Formula & Symmetry & Case & Functional & Remark & Energy of substitution [eV] \\
\hline
Cd1 Se2 Te2 Zn3 & Amm2, no. 38 & point defect Bi_Te (next to 2 Cd and 2 Zn), 1 out of 8 & r2SCAN & - & 2.06 \\
In3 La1 Te6 Y2 & C2/m, no. 12 & point defect Cl_Te (site 2 of 2), 1 out of 18 & PET-OMat-S (machine-learned potential) & - & -0.93 \\
La2 Pb1 Pd2 & P4/mbm, no. 127 & point defect Pt_Pd, 1 out of 12 & HSE06 & - & -0.50 \\
Pd1 Pt3 S4 & P4₂/m, no. 84 & point defect As_S, 1 out of 16 & r2SCAN+SOC & doubtful: it includes the strain energy of another functional's geometry & 1.03 \\